At the rev-vdW-DF2 level, Ir(MeCp)(chd) adsorbed on Ir(211) precovered with 5.5 H per nm² (1.82 nm² cell, chd: 1,3-cyclohexadiene) (remark: an adsorbate's ring lies on the surface, and has nearly left its metal) shows a net atoms-in-molecules (AIM) charge of the adsorbate of -0.17 e, a work function shift upon adsorption of -1.13 eV and an ω_max of the adsorbate (harmonic) of 3076 cm⁻¹.

According to rev-vdW-DF2, SiH3SiH2SiH2* on CO-precovered Si-terminated t-MoSi2(112) (9.7 CO per nm²) (1.24 nm² cell) (remark: the surface itself rearranges; the layer rearranges into a lower form than its reference; an adsorbed state may be short-lived; the layer has a lower arrangement that the search missed; may include a further rebuilding of the surface) has a net atoms-in-molecules (AIM) charge of the adsorbate of 0.33 e, a work function shift upon adsorption of 0.08 eV and an ω_max of the adsorbate (harmonic) of 2178 cm⁻¹.

According to rev-vdW-DF2, adsorbed SiI3 on the Si termination of C49-TiSi2(021) (indexed with a < c < b) (remark: the surface itself rearranges; an adsorbate has partly split; some starts fell apart, so it may be short-lived) has a net atoms-in-molecules (AIM) charge of the adsorbate of -0.76 e, a change in work function due to adsorption of one adsorbate per 1.36 nm² of -0.30 eV and an ω_max of the adsorbate (harmonic) of 358 cm⁻¹.

According to r²SCAN+rVV10, CF2/W2N(001) (clean surface, tetragonal β-Mo2N-type phase) (coverage 0.68 per nm², intact) (remark: the surface is metastable, as it has a lower form; at best metastable, as a reacted form is lower in r2SCAN+rVV10) has a net QTAIM charge of the adsorbate of -0.50 e and a Δφ upon adsorption of 0.14 eV.

At the rev-vdW-DF2 level, a HCl adsorbate on Si-terminated Mo3Si(110) bearing 8.9 C atoms nm⁻² (1.35 nm² cell) (remark: the surface itself rearranges; may include a further rebuilding of the surface) shows a net atoms-in-molecules (AIM) charge of the adsorbate of -0.05 e, a work function shift upon adsorption of 0.16 eV and an ω_max of the adsorbate (harmonic) of 2444 cm⁻¹.

At the rev-vdW-DF2 level, Sc(MeCp) adsorbed on Sc/Si-terminated ScSi(010) (axes c < a < b) shows a net atoms-in-molecules (AIM) charge of the adsorbate of 0.02 e, a change in work function due to adsorption of one adsorbate per 1.16 nm² of 0.03 eV and an ω_max of the adsorbate (harmonic) of 3129 cm⁻¹.

At the r²SCAN+rVV10 level, SiH3(NMe2) adsorbed on bare Au(111) (coverage 0.86 per nm², intact) (remark: the real surface's reconstruction is left out) shows a net QTAIM charge of the adsorbate of 0.14 e and a Δφ upon adsorption of -0.86 eV.

At the rev-vdW-DF2 level, CH3O on PF3/Ru(0001) at a precoverage of 2.9 PF3/nm² (1.02 nm² cell) shows a net atoms-in-molecules (AIM) charge of the adsorbate of -0.43 e, a work function shift upon adsorption of -0.39 eV and an ω_max of the adsorbate (harmonic) of 3031 cm⁻¹.

At the r²SCAN+rVV10 level, ZnEt2 adsorbed on GaN(0001), with three F for every four top Ga atoms (coverage 0.95 per nm², intact) (remark: the slab has an unscreened polarization field; at best metastable, as a reacted form is lower in r2SCAN+rVV10; a bond of the surface opens) shows a net QTAIM charge of the adsorbate of 0.65 e and a vacuum level shift upon adsorption of -1.10 eV.

According to rev-vdW-DF2, CH2C(C)CH2 adsorbed on η2-CuAl(001) terminated by Al and Cu (axes b < c < a) has a net atoms-in-molecules (AIM) charge of the adsorbate of -2.25 e, a change in work function due to adsorption of one adsorbate per 1.23 nm² of 0.07 eV and an ω_max of the adsorbate (harmonic) of 3060 cm⁻¹.

At the rev-vdW-DF2 level, Mo((CH3)3CN)2Cl2 adsorbed on Mo(110) precovered with 14.3 Al per nm² (1.75 nm² cell) (remark: an adsorbed state may be short-lived; it may split as it lands) shows a net atoms-in-molecules (AIM) charge of the adsorbate of -2.96 e, a work function shift upon adsorption of -0.65 eV and an ω_max of the adsorbate (harmonic) of 3033 cm⁻¹.

According to r²SCAN+rVV10, NF3 adsorbed on Si(111), with one CH3 on each top Si atom (coverage 0.87 per nm², intact) has a net QTAIM charge of the adsorbate of -0.01 e and a vacuum level shift upon adsorption of -0.08 eV.

According to r²SCAN+rVV10, acetic acid adsorbed on hydroxylated α-Al2O3(1-102), with 4.1 terminal OH and 4.1 bridging OH per nm² (coverage 0.82 per nm², intact) (remark: a bond of the surface opens) has a net QTAIM charge of the adsorbate of -0.35 e and a vacuum level shift upon adsorption of -0.40 eV.

At the rev-vdW-DF2 level, Rh(CO) adsorbed on the Al(CH3)-precovered (5.9 nm⁻²), Al/Rh-terminated RhAl(110) surface (1.01 nm² cell) shows a net atoms-in-molecules (AIM) charge of the adsorbate of -2.36 e, a work function shift upon adsorption of 0.73 eV and an ω_max of the adsorbate (harmonic) of 1960 cm⁻¹.

At the rev-vdW-DF2 level, adsorbed CFO on Rh(100) shows a net atoms-in-molecules (AIM) charge of the adsorbate of -0.60 e, a change in work function due to adsorption of one adsorbate per 1.16 nm² of 0.23 eV and an ω_max of the adsorbate (harmonic) of 1064 cm⁻¹.

At the r²SCAN+rVV10 level, CH4 adsorbed on bare ZrN(100) (coverage 0.73 per nm², intact) (remark: the program warned about an electronic state) shows a net QTAIM charge of the adsorbate of -0.04 e and a Δφ upon adsorption of -0.11 eV.

At the r²SCAN+rVV10 level, Ta(NtBu)(NEt2)3 adsorbed on bare hexagonal La2O3(0001) (coverage 0.62 per nm², intact) shows a net QTAIM charge of the adsorbate of -0.18 e and a vacuum level shift upon adsorption of -0.38 eV.

At the r²SCAN+rVV10 level, pyridine adsorbed on fluorinated rutile GeO2(110), with 5.6 terminal F and 5.6 bridging F per nm² (coverage 0.93 per nm², intact) (remark: the gap nearly closes, so it's sensitive to the cell and method) shows a net QTAIM charge of the adsorbate of 0.13 e and a vacuum level shift upon adsorption of -0.50 eV.

At the r²SCAN+rVV10 level, ZrCl4 on AlN(0001) where there are three F to every four outermost Al atoms (coverage 1.00 per nm², intact) (remark: the slab has an unscreened polarization field; a bond of the surface opens) shows a net QTAIM charge of the adsorbate of 0.02 e and a vacuum level shift upon adsorption of 0.55 eV.

According to r²SCAN+rVV10, C2H4 adsorbed on aminated monoclinic HfO2(001), with 3.8 bridging NH2 and 3.8 bridging OH per nm² (coverage 0.95 per nm², intact) (remark: the surface is metastable, as it has a lower form) has a net QTAIM charge of the adsorbate of 0.00 e and a vacuum level shift upon adsorption of -0.03 eV.

At the rev-vdW-DF2 level, SiH3SiH2SiH2 adsorbed on the Ru/Si-terminated (110) facet of RuSi with CsCl-type structure at an Si precoverage of 14.4 per nm² (0.97 nm² cell) (remark: the surface itself rearranges) shows a net atoms-in-molecules (AIM) charge of the adsorbate of -0.04 e, a work function shift upon adsorption of 0.15 eV and an ω_max of the adsorbate (harmonic) of 2147 cm⁻¹.

At the rev-vdW-DF2 level, TiBr4 on Al-precovered (17.1 nm⁻²), Al-terminated Al3Ti(110) (1.4 nm² cell) shows a net atoms-in-molecules (AIM) charge of the adsorbate of -0.57 e, a work function shift upon adsorption of 0.37 eV and an ω_max of the adsorbate (harmonic) of 370 cm⁻¹.

At the r²SCAN+rVV10 level, Zr(NMe2)4 adsorbed on hydroxylated bixbyite In2O3(111), with 3.4 bridging OH per nm² (coverage 0.56 per nm², intact) (remark: at best metastable, as a reacted form is lower in r2SCAN+rVV10; a bond of the surface opens) shows a net QTAIM charge of the adsorbate of 0.18 e and a vacuum level shift upon adsorption of 0.17 eV.

At the rev-vdW-DF2 level, CH2CHCHC* on Si-terminated HfSi(210) (cell axes b < c < a) shows a net atoms-in-molecules (AIM) charge of the adsorbate of -1.80 e, a change in work function due to adsorption of one adsorbate per 1.07 nm² of -0.04 eV and an ω_max of the adsorbate (harmonic) of 3083 cm⁻¹.